{"compound": "SrCuIn4", "space_group": "Cmcm", "method": "r²SCAN", "cell volume per atom [Å3/atom]": 24.3}
{"compound": "Tl₂CrPuS₄ (thallium chromium plutonium sulfide)", "space_group": "P2/m", "method": "r²SCAN", "cell volume per atom [Å3/atom]": 24.1}
{"compound": "CuRuO₃ (copper ruthenium oxide)", "space_group": "Im3̄", "method": "r2SCAN+U", "cell volume per atom [Å3/atom]": 10.1}
{"compound": "ZrAuAl₂ intermetallic", "space_group": "Cmcm", "method": "r²SCAN", "cell volume per atom [Å3/atom]": 17.8}
{"compound": "RbLiCe₂S₄ (rubidium lithium cerium sulfide)", "space_group": "Cmcm", "method": "r2SCAN+rVV10", "cell volume per atom [Å3/atom]": 26.2}
{"compound": "LaYCo₂ intermetallic", "space_group": "Amm2", "method": "r²SCAN", "cell volume per atom [Å3/atom]": 23.0}
{"compound": "TaNbInC", "space_group": "P-6m2", "method": "r²SCAN", "cell volume per atom [Å3/atom]": 15.7}
{"compound": "Ni₆AuZnN₂ (nickel gold zinc nitride)", "space_group": "Fm3̄m", "method": "r²SCAN", "cell volume per atom [Å3/atom]": 10.7}
{"compound": "Ag₆CuCl₁₂ (silver copper chloride)", "space_group": "P1̄", "method": "r2SCAN+U+rVV10", "cell volume per atom [Å3/atom]": 23.2}
{"compound": "V₃Ru₅ intermetallic", "space_group": "Pbam", "method": "r²SCAN", "cell volume per atom [Å3/atom]": 13.4}
{"compound": "Li₄ZnCl₆ (lithium zinc chloride)", "space_group": "Cc", "method": "r²SCAN", "cell volume per atom [Å3/atom]": 21.9}
{"compound": "TiCoGe (titanium cobalt germanide)", "space_group": "Pnma", "method": "r²SCAN", "cell volume per atom [Å3/atom]": 13.7}